At the r²SCAN-L level, neutral V_Pt (site 3 of 4) in Mg2Pt9Ga [P4/mmm, #123] (24-atom host supercell, chemical potentials taken from the elemental phases) (remark: doubtful: it includes the strain energy of another functional's geometry) shows a formation energy of 1.58 eV.
At the MACE-MPA-0 (machine-learned potential) level, neutral V_In in Fe6ZnInN2 [Fm-3m, #225] (40-atom host supercell, chemical potentials taken from the elemental phases) shows a formation energy of 0.91 eV.
At the DFT-PBEsol level, a neutral Sb vacancy (next to 6 Sb) in SnSb3 [Pmm2] (32-atom cell, Sn-rich) (remark: doubtful: it relaxed to a cell whose proportions differ from the given one's by over 8%) shows a formation energy of 1.08 eV.
At the DFT-PBEsol level, neutral Br_i in CsSnFBr2 [P-1, #2] (30-atom host supercell, chemical potentials taken from the elemental phases) (remark: doubtful: it relaxed to a cell whose proportions differ from the given one's by over 8%) shows a formation energy of 0.89 eV.